AgMn2Zn9 (P4/mmm)
functional: r²SCAN
ρ: 7.85 g/cc
E_compound − E_competing phases: 15 meV per atom
cohesive energy Ec: 1.95 eV per atom
density of states at the Fermi level: 0.29 per eV per atom

AgSeTl (Pnma)
functional: r2SCAN+rVV10
ρ: 8.99 g/cc
E_compound − E_competing phases: -17 meV per atom
cohesive energy Ec: 3.05 eV per atom
measured: density = 8.93 g/cm³ (TiNiSi type, X-ray diffraction)

Re2Ta2W3 (I4/mmm)
functional: GGA-PBEsol
ρ: 19.24 g/cc
E_compound − E_competing phases: 86 meV per atom
density of states at the Fermi level: 0.52 per eV per atom

SbSeTh (P4/nmm)
functional: r2SCAN+rVV10
ρ: 9.02 g/cc
E_compound − E_competing phases: 26 meV per atom
cohesive energy Ec: 5.42 eV per atom
density of states at the Fermi level: 0.43 per eV per atom

AlInSb2 (P-4m2)
functional: r2SCAN+rVV10
ρ: 5.04 g/cc
E_compound − E_competing phases: 8 meV per atom
cohesive energy Ec: 3.21 eV per atom

monoclinic ScOF (P21/c)
functional: r²SCAN
ρ: 3.87 g/cc
E_compound − E_competing phases: -28 meV per atom
cohesive energy Ec: 6.66 eV per atom

CGeTi3 (Cmcm)
functional: r²SCAN
ρ: 5.47 g/cc
E_compound − E_competing phases: -13 meV per atom
cohesive energy Ec: 5.97 eV per atom
density of states at the Fermi level: 0.61 per eV per atom

Fe2W (P63/mmc)
functional: r²SCAN
ρ: 12.68 g/cc
E_compound − E_competing phases: 133 meV per atom
cohesive energy Ec: 5.63 eV per atom
density of states at the Fermi level: 0.66 per eV per atom